Relaxed structures from a DFT study of an O vacancy near the interface of HfO2/SiO2 on Si(001) (model 2)

They can include metastable forms and reference structures, such as a clean host or a free molecule. Learned potentials proposed many of the starting structures, and made any amorphous part.

A periodic cell (H4Hf33O129Si122, charge +2), relaxed in HSE06:
288
Lattice="10.8885 0 0 0 10.8885 0 -0.2638 -0.329 39.0348" pbc="T T T"
O 7.978 8.042 0.21
O 2.79 8.179 0.24
O 2.677 2.643 0.331
Si 1.68 7.027 0.578
Si 9.042 9.231 0.595
Si 7.364 1.684 0.67
Si 6.853 6.966 0.727
Si 1.586 1.527 0.821
Si 8.983 3.49 0.755
Si 3.774 3.776 0.753
Si 3.886 9.291 0.767
Si 10.803 8.098 1.756
Si 5.474 2.592 1.854
Si 8.042 5.302 1.923
Si 10.784 2.623 2.019
Si 2.645 5.393 2.009
Si 5.388 8.12 2.116
Si 2.695 10.804 2.07
Si 8.114 10.82 2.063
Si 9.489 6.695 3.205
Si 4.12 1.276 3.327
Si 1.248 4.039 3.343
Si 6.71 3.973 3.327
Si 1.242 9.404 3.28
Si 9.539 1.204 3.412
Si 4.036 6.685 3.391
Si 6.727 9.503 3.428
Si 2.685 2.644 4.632
Si 8.139 8.055 4.633
Si 8.108 2.604 4.665
Si 5.374 5.303 4.722
Si 10.788 5.379 4.686
Si 2.622 8.056 4.66
Si -0.029 10.728 4.742
Si 5.368 10.818 4.776
Si 1.351 1.247 6.012
Si 9.452 3.973 6.028
Si 1.288 6.702 6.04
Si 6.767 6.688 6.008
Si 3.982 9.406 6.044
Si 6.765 1.274 6.074
Si 4.01 3.962 6.071
Si 9.47 9.381 6.065
Si -0.044 2.594 7.351
Si 5.396 2.614 7.421
Si 2.64 5.334 7.398
Si 8.095 5.324 7.388
Si 5.372 8.027 7.362
Si 10.831 8.031 7.418
Si 2.654 10.768 7.41
Si 8.101 10.761 7.4
Si 4.04 1.222 8.74
Si 9.482 1.239 8.729
Si 1.293 3.948 8.738
Si 9.464 6.659 8.748
Si 6.734 9.372 8.73
Si 6.755 3.978 8.779
Si 4.014 6.682 8.756
Si 1.293 9.398 8.771
Si 2.678 2.588 10.066
Si 8.159 2.618 10.109
Si 5.366 5.318 10.121
Si 10.799 5.282 10.097
Si 2.659 8.041 10.134
Si 8.099 8.011 10.09
Si 5.38 10.728 10.079
Si 10.778 10.726 10.099
Si 1.287 1.214 11.359
Si 6.786 1.196 11.369
Si 1.252 6.644 11.436
Si 4.031 3.917 11.464
Si 9.497 3.961 11.55
Si 6.756 6.658 11.466
Si 4.041 9.402 11.492
Si 9.421 9.358 11.488
Si 2.599 -0.102 12.75
Si 5.458 2.511 12.737
Si 0.042 2.539 12.807
Si 2.615 5.28 12.767
Si 5.453 8.049 12.828
Si 10.759 7.957 12.832
Si 8.057 10.756 12.814
Si 8.054 5.3 12.896
Si 4.048 6.623 14.035
Si 9.517 1.181 14.099
Si 3.991 1.261 14.068
Si 1.276 9.362 14.079
Si 6.742 3.813 14.219
Si 1.391 3.869 14.235
Si 9.357 6.687 14.313
Si 6.692 9.482 14.286
Si 4.977 4.901 15.291
Si 2.855 8.158 15.295
Si 3.416 3.118 15.41
Si 10.522 4.925 15.359
Si 10.663 10.53 15.427
Si 8.384 2.643 15.515
Si 4.901 10.528 15.489
Si 8.306 8.448 15.648
O 9.421 3.844 15.895
O 3.897 9.287 15.864
O 9.535 9.467 16.005
H 0.414 0.27 16.617
O 2.192 7.379 16.57
H 5.274 5.266 16.708
O 0.345 5.384 16.736
O 8.054 1.861 16.927
O 5.095 0.357 16.961
O 3.832 2.692 16.986
O 7.604 8.265 17.161
Si 1.211 6.488 17.447
Si 4.666 1.632 17.864
O 0.13 7.509 18.104
Si 7.611 1.392 18.402
O 2.081 5.607 18.509
O 7.632 10.635 18.514
O 6.091 1.978 18.611
Si 7.593 9.031 18.576
O 3.592 1.383 19.097
O 3.992 7.256 19.077
O 4.089 9.811 19.372
O 8.639 1.944 19.545
Si 10.403 7.853 19.523
O 8.841 8.407 19.482
O 6.346 8.493 19.513
Si 3.067 6.065 19.671
Si 4.765 8.434 19.845
Si 3.634 0.227 20.178
O 4.085 4.969 20.25
O 0.541 8.737 20.342
O 10.062 6.478 20.37
O 10.512 3.596 20.646
O 6.671 5.714 20.642
Si 9.659 2.205 20.783
O 10.715 0.939 20.932
O 2.055 6.514 20.888
O 2.254 10.685 20.975
Si 5.37 4.974 21.223
Hf 8.208 6.745 21.308
O 4.618 0.579 21.403
O 4.259 8.278 21.407
O 5.588 3.447 21.674
Hf 2.001 8.415 21.667
Hf 0.139 5.159 21.758
O 7.028 10.443 21.848
Si 1 0.418 21.897
O 8.84 2.21 22.202
O 9.067 8.625 22.266
Si 5.645 0.135 22.515
O 9.081 5.51 22.466
O 6.779 7.836 22.509
Si 7.62 9.22 22.728
O 0.721 9.904 22.725
O 5.039 5.62 22.761
O 1.523 1.548 22.892
O 0.582 7.205 22.932
O 2.021 4.855 23.089
O 10.728 3.849 23.267
O 5.955 1.394 23.514
Hf 4.919 7.618 23.545
O 2.915 8.035 23.491
Hf 5.342 3.498 23.594
O 5.292 9.864 23.626
Hf 9.039 3.089 23.929
Hf 10.378 8.645 23.898
Hf 1.524 3.093 24.142
O 7.164 3.832 24.288
O 7.877 9.716 24.257
O 3.63 2.798 24.371
Hf 1.995 6.379 24.388
O 9.005 7.467 24.899
Hf 6.57 0.276 25.239
O 10.671 2.216 25.207
O 3.817 6.469 25.205
O 6.163 7.38 25.214
O 8.186 1.689 25.313
O 0.761 5.057 25.438
O -0.14 10.036 25.389
O 0.688 7.634 25.551
O 5.21 4.271 25.904
O 9.104 4.292 25.926
Hf 10.021 6.121 26.093
O 1.951 3.027 26.193
Hf 9.727 0.676 26.318
O 5.762 1.822 26.25
Hf 7.63 8.428 26.252
Hf 7.143 3.469 26.395
O 5.582 9.894 26.377
Hf 3.883 2.687 26.474
O 8.108 10.378 26.607
Hf 5.238 6.217 26.713
Hf 0.934 9.135 26.998
Hf 0.202 3.502 27.092
O 3.354 0.938 27.423
O 9.164 7.561 27.369
O 6.899 5.147 27.492
O 2.827 9.081 27.551
O 9.769 2.096 27.748
O 6.41 7.702 27.759
O 0.062 -0.205 27.903
O 10.679 5.369 27.879
Hf 4.57 10.182 28.063
O 3.854 6.196 28.215
O 7.237 2.725 28.323
O 3.824 3.491 28.385
O 0.771 7.857 28.522
O 1.104 2.54 28.665
O 6.48 10.118 29.045
Hf 2.746 7.61 29.211
Hf 2.923 1.853 29.333
Hf 9.882 7.052 29.27
O 4.624 0.766 29.526
Hf 10.606 1.113 29.522
Hf 7.153 4.437 29.485
O 4.414 8.662 29.527
Hf 6.635 1.237 29.633
O 8.647 0.685 29.733
O 8.869 5.371 29.72
Hf 6.411 8.129 29.766
O 5.905 5.992 29.95
O 8.497 8.336 30.013
Hf 4.148 4.738 30.062
O 5.622 3.179 30.296
O 1.635 0.796 30.538
O 2.676 5.995 30.536
O 2.87 3.204 30.9
O 10.469 10.319 30.939
O -0.193 6.427 31.021
O 1.903 8.3 30.958
O 10.588 2.641 31.091
O 7.896 3.607 31.22
Hf 8.454 10.273 31.33
Hf 9.741 4.558 31.44
O 6.996 1.046 31.57
O 6.754 9.108 31.647
Hf 1.361 9.974 31.917
Hf 1.394 2.68 32.137
O 4.933 4.763 32.15
Hf 1.534 6.573 32.169
O 3.258 10.334 32.283
Hf 6.178 2.88 32.364
O 0.819 4.558 32.417
O 5.249 7.472 32.635
O 4.696 1.634 32.86
O 8.902 5.144 33.057
Si 6.148 8.731 33.128
O 1.082 0.78 33.171
Si 4.681 6.031 33.177
O 3.092 6.211 33.328
O 0.872 8.298 33.348
O 8.809 10.36 33.271
Si 4.202 0.182 33.355
O 5.358 9.999 33.741
O 7.385 8.415 34.138
O 6.649 3.469 34.173
O 1.626 2.708 34.488
O 5.563 5.828 34.487
Si 1.751 1.037 34.645
Si 9.327 5.233 34.596
O 10.358 6.473 34.639
Si 8.498 9.532 34.636
O 3.251 0.492 34.672
Si 0.213 7.888 34.831
O 10.211 3.926 34.995
Si 6.505 4.717 35.193
O 9.925 8.931 35.169
O 7.997 5.317 35.5
Si 0.786 3.662 35.61
O 0.872 0.453 35.826
O 1.628 4.985 35.796
O 1.413 7.612 35.891
O 7.861 10.345 35.874
O 5.696 4.428 36.546
Si 1.984 6.289 36.707
O 0.648 2.756 36.923
O 3.598 6.237 36.876
O 9.487 1.096 37.023
Si 0.189 1.204 37.114
Si 8.331 -0.004 37.338
Si 4.742 5.271 37.562
O 7.121 0.718 38.141
O 1.145 6.122 38.081
O 9.014 9.69 38.198
O 0.756 0.555 38.448
H 9.107 3.527 38.4
O 3.975 4.135 38.386
O 5.725 6.174 38.452
H 4.264 9.57 38.605

A periodic cell (H4Hf33O129Si122, charge +1, net moment 1 μB), relaxed in HSE06:
288
Lattice="10.8885 0 0 0 10.8885 0 -0.2638 -0.329 39.0348" pbc="T T T"
O 7.961 7.974 0.199
O 2.737 8.061 0.271
O 2.673 2.568 0.365
Si 1.65 6.892 0.628
Si 9.025 9.164 0.574
Si 7.361 1.623 0.665
Si 6.848 6.872 0.683
Si 1.587 1.418 0.758
Si 8.976 3.427 0.752
Si 3.749 3.704 0.819
Si 3.844 9.18 0.752
Si 10.775 8.017 1.756
Si 5.468 2.516 1.869
Si 8.03 5.232 1.923
Si 10.778 2.519 1.976
Si 2.62 5.303 2.086
Si 5.371 8.02 2.083
Si 2.677 10.716 2.054
Si 8.095 10.746 2.054
Si 9.465 6.628 3.213
Si 4.099 1.195 3.322
Si 6.698 3.909 3.332
Si 1.221 9.331 3.275
Si 9.524 1.133 3.398
Si 1.21 3.931 3.357
Si 4.03 6.62 3.412
Si 6.7 9.42 3.405
Si 2.668 2.564 4.64
Si 8.115 7.992 4.634
Si 8.102 2.542 4.662
Si 5.368 5.24 4.735
Si 10.763 5.302 4.687
Si 2.608 7.998 4.665
Si 10.845 10.665 4.737
Si 5.352 10.742 4.767
Si 1.332 1.181 6.021
Si 9.43 3.914 6.041
Si 1.27 6.637 6.036
Si 6.752 6.633 6.021
Si 6.748 1.212 6.063
Si 3.991 3.9 6.072
Si 9.45 9.325 6.061
Si 3.964 9.35 6.053
Si 10.832 2.543 7.359
Si 5.385 2.559 7.419
Si 2.628 5.282 7.399
Si 8.082 5.275 7.401
Si 5.357 7.978 7.372
Si 10.815 7.977 7.415
Si 2.64 10.717 7.421
Si 8.088 10.712 7.4
Si 4.025 1.181 8.747
Si 9.464 1.196 8.734
Si 1.278 3.907 8.743
Si 6.719 9.331 8.736
Si 6.736 3.932 8.785
Si 3.997 6.637 8.764
Si 9.447 6.619 8.758
Si 1.274 9.349 8.774
Si 2.669 2.557 10.074
Si 8.147 2.583 10.116
Si 10.79 5.248 10.104
Si 5.356 5.282 10.131
Si 2.646 8.004 10.142
Si 8.084 7.978 10.103
Si 5.37 10.692 10.085
Si 10.764 10.688 10.103
Si 1.273 1.185 11.359
Si 6.772 1.166 11.377
Si 1.236 6.616 11.447
Si 4.019 3.892 11.477
Si 6.737 6.633 11.484
Si 9.405 9.332 11.5
Si 4.028 9.371 11.498
Si 9.482 3.937 11.555
Si 5.452 2.489 12.747
Si 2.593 10.767 12.75
Si 0.031 2.518 12.806
Si 2.607 5.265 12.778
Si 10.748 7.938 12.845
Si 8.044 10.737 12.828
Si 8.051 5.287 12.91
Si 5.433 8.03 12.853
Si 3.977 1.246 14.074
Si 9.502 1.176 14.105
Si 4.017 6.618 14.07
Si 1.267 9.354 14.08
Si 6.734 3.804 14.224
Si 1.377 3.853 14.232
Si 9.345 6.685 14.338
Si 6.674 9.474 14.307
Si 4.965 4.888 15.295
Si 2.824 8.163 15.336
Si 3.398 3.111 15.404
Si 10.531 4.929 15.37
Si 10.66 10.531 15.425
Si 8.384 2.651 15.524
Si 4.885 10.533 15.518
Si 8.292 8.457 15.679
O 9.423 3.852 15.894
O 3.881 9.289 15.884
O 9.538 9.464 16.001
H 0.42 0.273 16.608
O 2.12 7.441 16.617
H 5.263 5.239 16.713
O 0.391 5.37 16.729
O 8.061 1.882 16.932
O 5.073 0.381 16.976
O 3.813 2.701 16.975
O 7.59 8.316 17.184
Si 1.181 6.499 17.497
Si 4.661 1.668 17.879
O 0.047 7.442 18.168
Si 7.618 1.448 18.423
O 2.087 5.646 18.544
O 7.617 10.697 18.524
O 6.092 2.038 18.593
Si 7.58 9.089 18.606
O 3.597 1.469 19.123
O 3.923 7.38 19.079
O 4.099 9.918 19.387
O 8.649 2.03 19.544
O 8.845 8.522 19.49
O 6.313 8.557 19.505
Si 10.364 7.912 19.579
Si 3.056 6.163 19.704
Si 4.74 8.525 19.86
Si 3.633 0.315 20.213
O 4.128 5.111 20.26
O 0.554 8.801 20.32
O 10.015 6.583 20.505
O 10.5 3.751 20.612
O 6.732 5.811 20.708
Si 9.657 2.354 20.794
O 2.026 6.579 20.917
O 2.237 -0.116 20.973
O 10.726 1.098 20.969
Si 5.4 5.093 21.253
O 4.611 0.661 21.438
O 4.237 8.361 21.418
Hf 8.24 6.763 21.539
O 5.6 3.553 21.663
Hf 1.971 8.51 21.707
Hf 0.211 5.251 21.803
O 7.02 10.503 21.827
Si 1.007 0.532 21.914
O 8.812 2.388 22.191
O 9.085 8.682 22.316
Si 5.664 0.218 22.534
O 6.795 7.935 22.589
O 9.127 5.494 22.665
Si 7.65 9.327 22.749
O 0.693 10.016 22.718
O 5.065 5.726 22.779
O 1.6 1.615 22.913
O 0.573 7.344 22.984
O 2.027 5.012 23.143
O -0.061 3.83 23.169
O 5.998 1.488 23.503
O 2.907 8.175 23.519
Hf 5.381 3.582 23.59
Hf 4.91 7.728 23.596
O 5.314 9.959 23.655
Hf 9.073 3.294 23.914
Hf 10.405 8.82 24.012
Hf 1.581 3.192 24.131
O 7.947 9.907 24.236
O 3.664 2.861 24.324
O 7.179 3.978 24.276
Hf 1.971 6.546 24.464
O 8.987 7.674 24.984
O -0.168 2.394 25.215
O 3.829 6.562 25.174
Hf 6.619 0.402 25.264
O 8.233 1.846 25.28
O 6.147 7.537 25.257
O 0.698 5.233 25.446
O 0.002 10.226 25.44
O 0.673 7.823 25.622
O 5.22 4.402 25.866
O 9.098 4.476 25.908
O 5.806 1.981 26.196
O 2.004 3.262 26.158
Hf 9.991 6.322 26.151
Hf 9.774 0.828 26.305
Hf 3.918 2.797 26.407
Hf 7.163 3.607 26.387
Hf 7.576 8.573 26.355
O 5.648 10.066 26.463
O 8.172 10.516 26.611
Hf 5.193 6.338 26.737
Hf 0.205 3.684 27.037
Hf 1.147 9.39 27.127
O 3.059 8.867 27.23
O 3.349 1.041 27.318
O 6.854 5.247 27.522
O 9.039 7.597 27.492
O 9.738 2.299 27.71
O 6.364 7.792 27.79
O 0.059 0.04 27.908
O 10.631 5.498 27.923
Hf 4.466 10.194 28.142
O 3.837 6.283 28.231
O 7.252 2.821 28.306
O 3.844 3.589 28.314
O 0.766 7.979 28.478
O 1.096 2.73 28.581
O 6.489 10.172 29.085
Hf 2.932 1.984 29.189
Hf 9.954 7.101 29.311
Hf 2.742 7.79 29.262
O 2.344 10.032 29.273
O 4.608 0.879 29.476
Hf 10.554 1.357 29.46
Hf 7.131 4.52 29.487
Hf 6.617 1.299 29.584
O 4.507 8.647 29.605
O 8.64 0.844 29.74
O 8.777 5.539 29.847
Hf 6.461 8.184 29.8
Hf 4.143 4.874 29.996
O 5.922 6.08 29.964
O 8.626 8.457 30.092
O 5.616 3.248 30.231
O 1.569 1.289 30.537
O 2.771 6.151 30.542
O 2.884 3.383 30.834
O 10.526 10.537 30.838
O -0.052 6.203 30.984
O 1.714 8.251 31.1
O 10.603 2.917 31.177
Hf 1.658 10.224 31.219
O 7.811 3.746 31.326
Hf 8.532 10.323 31.279
O 6.933 1.111 31.531
Hf 9.591 4.654 31.561
O 6.801 9.127 31.669
Hf 1.486 2.687 32.072
O 4.972 4.806 32.117
Hf 1.56 6.609 32.228
O 3.377 10.284 32.151
Hf 6.055 2.878 32.299
O 5.249 7.504 32.73
O 4.523 1.668 32.786
O 1.204 0.759 32.946
Si 6.175 8.77 33.141
Si 4.711 6.024 33.191
O 8.852 10.342 33.237
Si 4.194 0.168 33.293
O 9.075 5.345 33.295
O 3.12 6.129 33.361
O 0.519 7.491 33.621
O 5.408 10.073 33.724
O 6.48 3.294 34.159
O 7.391 8.438 34.166
O 1.619 2.652 34.391
Si 1.721 0.946 34.477
O 5.599 5.745 34.495
O 3.211 0.384 34.605
Si 8.54 9.532 34.615
Si 9.248 5.115 34.88
O 10.231 3.811 34.997
Si 0.005 7.609 35.138
Si 6.36 4.506 35.204
O 9.913 8.893 35.211
Si 0.825 3.574 35.572
O 9.982 6.35 35.579
O 0.791 0.413 35.657
O 7.862 4.896 35.65
O 1.635 4.916 35.789
O 7.909 10.389 35.843
O 1.315 7.532 36.117
O 5.465 4.242 36.51
Si 1.938 6.178 36.788
O 0.751 2.656 36.884
O 3.555 6.183 36.948
Si 0.246 1.116 37.032
O 9.539 1.062 37.092
Si 8.357 -0.03 37.325
Si 4.687 5.182 37.573
O 7.138 0.68 38.136
O 1.149 5.888 38.179
O 8.997 9.634 38.19
O 0.871 0.447 38.344
H 9.082 3.475 38.397
O 5.78 6.044 38.386
O 3.932 4.119 38.493
H 4.201 9.444 38.574

A periodic cell (H4Hf33O129Si122), relaxed in HSE06:
288
Lattice="10.8885 0 0 0 10.8885 0 -0.2638 -0.329 39.0348" pbc="T T T"
O 7.961 7.977 0.212
O 2.738 8.066 0.29
O 2.677 2.573 0.377
Si 1.651 6.892 0.624
Si 9.027 9.168 0.571
Si 1.587 1.419 0.74
Si 7.365 1.622 0.656
Si 8.976 3.431 0.745
Si 6.844 6.875 0.681
Si 3.753 3.71 0.82
Si 3.846 9.184 0.755
Si 10.776 8.018 1.754
Si 5.472 2.516 1.866
Si 8.028 5.234 1.919
Si 10.779 2.521 1.966
Si 2.675 10.723 2.05
Si 2.621 5.306 2.087
Si 5.373 8.024 2.087
Si 8.097 10.75 2.053
Si 9.463 6.631 3.21
Si 4.098 1.199 3.319
Si 6.699 3.911 3.331
Si 1.221 9.334 3.271
Si 9.525 1.139 3.395
Si 1.208 3.932 3.352
Si 4.028 6.624 3.413
Si 6.701 9.426 3.405
Si 2.667 2.567 4.638
Si 8.115 7.995 4.633
Si 8.102 2.546 4.661
Si 5.368 5.243 4.734
Si 10.762 5.304 4.684
Si 2.607 8.003 4.665
Si 10.845 10.669 4.734
Si 5.35 10.746 4.766
Si 1.33 1.185 6.02
Si 9.429 3.918 6.041
Si 1.267 6.64 6.034
Si 6.75 6.637 6.021
Si 6.746 1.216 6.062
Si 3.99 3.904 6.07
Si 9.449 9.33 6.059
Si 3.963 9.354 6.053
Si 10.831 2.547 7.358
Si 5.383 2.563 7.418
Si 2.626 5.286 7.399
Si 8.08 5.279 7.401
Si 5.356 7.982 7.372
Si 10.812 7.98 7.414
Si 2.638 10.721 7.421
Si 8.086 10.715 7.399
Si 4.023 1.185 8.748
Si 9.461 1.199 8.733
Si 1.276 3.911 8.743
Si 6.717 9.335 8.737
Si 6.734 3.937 8.784
Si 3.995 6.641 8.765
Si 9.444 6.624 8.76
Si 1.271 9.352 8.773
Si 2.667 2.562 10.076
Si 8.144 2.587 10.115
Si 5.355 5.287 10.132
Si 10.787 5.253 10.105
Si 2.643 8.007 10.142
Si 8.079 7.982 10.107
Si 5.367 10.696 10.087
Si 10.76 10.69 10.101
Si 1.269 1.186 11.357
Si 6.768 1.172 11.377
Si 1.233 6.621 11.449
Si 4.017 3.897 11.478
Si 6.732 6.638 11.491
Si 9.401 9.337 11.502
Si 4.024 9.374 11.499
Si 9.478 3.941 11.555
Si 5.449 2.495 12.749
Si 2.59 10.772 12.749
Si 0.026 2.518 12.801
Si 2.605 5.27 12.78
Si 10.744 7.943 12.848
Si 8.038 10.743 12.83
Si 8.051 5.293 12.915
Si 5.424 8.033 12.861
Si 9.495 1.183 14.107
Si 3.974 1.25 14.074
Si 4.005 6.623 14.083
Si 1.264 9.359 14.08
Si 6.731 3.81 14.227
Si 1.374 3.851 14.223
Si 9.345 6.691 14.345
Si 6.667 9.481 14.308
Si 4.959 4.89 15.299
Si 3.392 3.112 15.408
Si 10.539 4.932 15.368
Si 2.808 8.169 15.354
Si 10.654 10.536 15.424
Si 8.381 2.661 15.532
Si 4.877 10.539 15.524
Si 8.284 8.463 15.682
O 9.423 3.863 15.889
O 3.874 9.294 15.882
O 9.536 9.466 15.991
H 0.415 0.278 16.605
O 2.083 7.471 16.632
H 5.261 5.24 16.716
O 0.439 5.349 16.707
O 8.057 1.895 16.933
O 5.056 0.396 16.972
O 3.796 2.704 16.976
O 7.569 8.325 17.168
Si 1.186 6.482 17.517
Si 4.649 1.678 17.89
O 0.021 7.359 18.206
Si 7.61 1.457 18.43
O 2.13 5.635 18.53
O 7.578 10.708 18.496
O 6.085 2.058 18.581
Si 7.576 9.098 18.6
O 3.592 1.482 19.132
O 3.904 7.416 19.07
O 8.88 8.591 19.427
O 4.134 9.95 19.387
O 8.645 2.026 19.544
O 6.316 8.545 19.49
Si 10.34 7.898 19.601
Si 3.07 6.181 19.708
Si 4.743 8.541 19.865
Si 3.627 0.323 20.227
O 4.166 5.156 20.26
O 0.562 8.779 20.303
O 10.465 3.793 20.576
O 9.959 6.596 20.556
Si 9.644 2.39 20.805
O 6.769 5.793 20.771
O 2.219 -0.114 20.949
O 2.018 6.572 20.906
O 10.727 1.145 20.994
Si 5.408 5.106 21.292
O 4.236 8.372 21.414
O 4.584 0.669 21.464
O 5.567 3.56 21.683
Hf 8.252 6.711 21.681
Hf 1.953 8.509 21.721
Hf 0.236 5.24 21.824
O 6.986 10.474 21.762
Si 1.009 0.544 21.922
O 8.777 2.435 22.182
O 9.087 8.656 22.271
Si 5.669 0.21 22.526
O 6.806 7.943 22.631
Si 7.672 9.343 22.706
O 0.677 10.019 22.698
O 9.187 5.447 22.785
O 5.07 5.748 22.803
O 1.65 1.588 22.927
O 0.57 7.358 22.977
O -0.014 3.727 23.081
O 2.025 5.023 23.132
O 6.042 1.48 23.475
O 2.912 8.182 23.521
Hf 5.398 3.539 23.62
Hf 4.914 7.725 23.63
O 5.347 9.963 23.665
Hf 9.109 3.322 23.923
Hf 10.384 8.851 24.037
Hf 1.609 3.192 24.129
O 8.045 9.998 24.137
O 3.675 2.819 24.325
O 7.195 3.98 24.273
Hf 1.959 6.56 24.472
O 8.963 7.71 24.978
Hf 6.671 0.4 25.246
O -0.134 2.412 25.213
O 3.815 6.56 25.186
O 8.264 1.857 25.27
O 6.142 7.523 25.28
O 0.654 5.229 25.371
O 0.045 10.243 25.434
O 0.659 7.826 25.612
O 5.219 4.385 25.856
O 9.093 4.485 25.909
O 5.823 1.975 26.144
O 2.039 3.333 26.147
Hf 9.977 6.337 26.135
Hf 9.803 0.835 26.303
Hf 3.922 2.763 26.426
Hf 7.171 3.609 26.396
Hf 7.529 8.566 26.413
O 5.699 10.053 26.454
O 8.206 10.499 26.567
Hf 5.173 6.306 26.764
Hf 0.222 3.704 27.031
O 3.086 8.825 27.231
Hf 1.183 9.415 27.168
O 3.348 1.001 27.29
O 6.838 5.233 27.534
O 8.989 7.572 27.482
O 9.741 2.323 27.693
O 6.304 7.778 27.818
O 0.068 0.058 27.893
O 10.69 5.532 27.875
Hf 4.483 10.147 28.14
O 7.239 2.802 28.302
O 3.872 3.534 28.327
O 3.834 6.233 28.259
O 1.118 2.726 28.541
O 0.75 7.986 28.474
O 6.472 10.135 29.082
Hf 2.91 1.93 29.197
O 2.315 10.018 29.233
Hf 9.93 7.103 29.309
Hf 2.719 7.753 29.297
O 4.608 0.849 29.45
Hf 10.527 1.381 29.464
Hf 7.171 4.491 29.523
Hf 6.612 1.278 29.579
O 4.477 8.627 29.633
O 8.621 0.78 29.668
O 8.866 5.448 29.765
Hf 6.427 8.146 29.845
Hf 4.149 4.82 30.013
O 5.948 6.048 29.989
O 8.566 8.429 30.08
O 5.644 3.21 30.258
O 1.52 1.267 30.504
O 2.765 6.096 30.554
O 2.889 3.329 30.821
O 10.498 10.508 30.824
O -0.141 6.378 31.015
O 10.519 2.865 31.056
O 1.754 8.226 31.11
Hf 1.625 10.203 31.209
Hf 8.515 10.313 31.259
O 7.847 3.767 31.355
O 6.991 1.092 31.517
Hf 9.698 4.694 31.586
O 6.778 9.138 31.683
Hf 1.396 2.766 32.032
O 4.982 4.771 32.135
O 3.364 10.361 32.102
Hf 6.134 2.88 32.313
Hf 1.546 6.493 32.254
O 5.28 7.462 32.703
O 4.646 1.645 32.833
O 1.14 0.78 32.92
Si 6.16 8.75 33.147
Si 4.719 5.999 33.194
O 8.844 10.333 33.23
Si 4.19 0.173 33.282
O 9.042 5.348 33.309
O 3.139 6.122 33.389
O 0.562 7.497 33.628
O 5.34 10.009 33.745
O 6.537 3.306 34.188
O 7.379 8.438 34.178
Si 1.683 0.962 34.431
O 1.586 2.663 34.38
O 5.599 5.746 34.512
O 3.174 0.402 34.569
Si 8.542 9.525 34.6
Si 9.239 5.13 34.884
O 10.186 3.807 35.063
Si 0.018 7.612 35.123
Si 6.381 4.521 35.216
O 9.912 8.889 35.206
O 0.775 0.42 35.638
Si 0.806 3.579 35.555
O 9.999 6.356 35.581
O 7.862 4.95 35.694
O 1.627 4.915 35.795
O 7.922 10.39 35.84
O 1.312 7.543 36.137
O 5.476 4.245 36.523
Si 1.929 6.178 36.779
O 0.765 2.661 36.881
Si 0.257 1.125 37.011
O 3.546 6.184 36.96
O 9.548 1.069 37.117
Si 8.368 -0.028 37.315
Si 4.686 5.186 37.566
O 7.144 0.674 38.137
O 1.152 5.887 38.186
O 9 9.637 38.195
O 0.884 0.451 38.33
H 9.084 3.487 38.394
O 5.768 6.058 38.393
O 3.944 4.126 38.505
H 4.205 9.444 38.577
